Computed values

With HSE06 hybrid DFT, we obtain for Ca$_2$Cu$_2$OI$_5$ (space group C2/m) a calculated E$_{gap}$ of 2.72 eV.
Calculations on MgTa$_3$N$_4$ (space group P-3m1) with r2SCAN meta-GGA yield a calculated E$_{gap}$ of 0.00 eV.
Calculations on PbAl$_2$Te$_4$ (space group I422) with r2SCAN meta-GGA yield a calculated E$_{gap}$ of 1.24 eV.
With r²SCAN+rVV10, we obtain for AgTe5 (space group Cmcm) a calculated E$_{gap}$ of 0.00 eV.
With r²SCAN0, we obtain for Rb$_3$Ba$_2$W$_2$O$_8$(AsO$_4$) (space group P-1) a calculated E$_{gap}$ of 6.33 eV.
Calculations on LiAg$_2$SbSeS$_3$ (space group P2$_1$/c) with HSE06 hybrid DFT yield a calculated E$_{gap}$ of 1.84 eV.
Calculations on KNa2CoV2O8 (space group P-3) with HSE06 hybrid DFT yield a calculated E$_{gap}$ of 3.95 eV.
Calculations on InGeSe$_3$ (space group R-3) with TASK yield a calculated E$_{gap}$ of 1.69 eV.
With r2SCAN meta-GGA, we obtain for Y3Cu2Al7 (space group R-3m) a calculated E$_{gap}$ of 0.00 eV.
With HSE06 hybrid DFT, we obtain for lithium disilicate (Li$_2$Si$_2$O$_5$) (space group Pbcn) a calculated E$_{gap}$ of 7.27 eV.
Experimentally, PbTe (phase not stated) has a band gap of 0.31 eV (298 K, direct, at L point). With HSE06 with spin-orbit coupling, we obtain for PbTe (space group Cmcm) a calculated E$_{gap}$ of 0.22 eV.
Measurements on BaAu5 (P6/mmm) find a band gap of 0 eV (a metal, no gap). Calculations on BaAu$_5$ (space group P6/mmm) with GGA-PBEsol yield a calculated E$_{gap}$ of 0.00 eV.
With HSE06 hybrid DFT, we obtain for Rb2Hf3O6(O2) (space group P-1) a calculated E$_{gap}$ of 5.52 eV.
With HSE06 hybrid DFT, we obtain for KScBr$_4$ (space group P2$_1$/c) a calculated E$_{gap}$ of 4.50 eV.
With r2SCAN meta-GGA, we obtain for TiFe$_4$Co$_2$Al$_2$Si$_3$ (space group P-3m1) a calculated E$_{gap}$ of 0.00 eV.
With HSE06 hybrid DFT, we obtain for MgCd5As4 (space group Pmmn) a calculated E$_{gap}$ of 0.34 eV.
Calculations on Li$_3$CuH$_4$ (space group I-42m) with HSE06 hybrid DFT yield a calculated E$_{gap}$ of 3.20 eV.
With r²SCAN+rVV10, we obtain for Co$_2$AlRh$_3$S$_8$ (space group P4$_3$32) a calculated E$_{gap}$ of 0.64 eV.
With r²SCANh, we obtain for Ti$_9$SiO$_{20}$ (space group Cmmm) a calculated E$_{gap}$ of 2.99 eV.
Calculations on Li6VSe4Br3 (space group R3) with HSE06 hybrid DFT yield a calculated E$_{gap}$ of 2.60 eV.
Calculations on Zn2InPSe2 (space group Imm2) with DD-r²SCANH with spin-orbit coupling yield a calculated E$_{gap}$ of 2.18 eV.
With DD-RSH-CAM with spin-orbit coupling, we obtain for SrMg(TeO$_3$)$_2$ (space group P2$_1$/c) a calculated E$_{gap}$ of 4.69 eV.
With HSE06 hybrid DFT, we obtain for Rb$_3$AsTe$_3$ (space group C2/c) a calculated E$_{gap}$ of 1.26 eV.
With r²SCAN+U, we obtain for Mg$_6$VO$_7$ (space group R-3) a calculated E$_{gap}$ of 2.63 eV.